Simulation summary

Ti2Nb2WRu3 (P4mm), P4mm order with 33% unlike pairs by HSE06 (remark: doubtful: it includes the strain energy of another functional's geometry) → energy per atom referenced to the P4mm-ordered phase with 17% unlike pairs -13.04 meV/atom